DFT results

1. 4H-SiC, H-vacancy pair (H_i–Va_Si), polytype: 4H, charge: -2, symmetry: C1 (almost Cs): DFT-r2SCAN H-C bond distance at the defect site 1.100 Å, net spin magnetic moment 1 Bohr magnetons